First-principles data

One H2 molecule in reduced-density amorphous SiO2 was studied in rev-vdW-DF2 on r²SCAN+rVV10 geometries (remark: not checked against measurements; the glass is a bond-switching model), where its binding energy at the deepest site in the host (free gas as zero, negative if bound, median across 5 cells) equals -0.12 eV.